DFT results

Within HISS, SnSi2P3 [P1] (remark: doubtful: it includes the strain energy of another functional's geometry) is found to have a mixing enthalpy with respect to R3m SnP and R3m SiP of 22.73 meV atom⁻¹.